DFT results

Sc2TaFe in Imm2 | PET-OMat-S (machine-learned potential) | lowest optical phonon at the zone centre (negative if imaginary): 107.7 cm⁻¹
Ti2MoAl in P4/mmm | MACE-MPA-0 (machine-learned potential) | lowest optical phonon at the zone centre (negative if imaginary): 146.0 cm⁻¹
CrTa4ZrB6 in P2/m | PBEsol | lowest optical phonon at the zone centre (negative if imaginary): 135.1 cm⁻¹
EuNi2In2 in C2/m | PBEsol | lowest optical phonon at the zone centre (negative if imaginary): 80.88 cm⁻¹
LaAsS4 in I41/a | PBEsol | lowest optical phonon at the zone centre (negative if imaginary): 56.58 cm⁻¹
Sr3Cd2P4 in C2/m | PET-MAD-S 1.6 (machine-learned potential) | lowest optical phonon at the zone centre (negative if imaginary): 75.89 cm⁻¹
IrSbTe in Pmn21 | PBEsol | lowest optical phonon at the zone centre (negative if imaginary): 86.84 cm⁻¹
Sc4AsTe3 in Cmmm | PET-OMAD-S (machine-learned potential) | lowest optical phonon at the zone centre (negative if imaginary): 57.51 cm⁻¹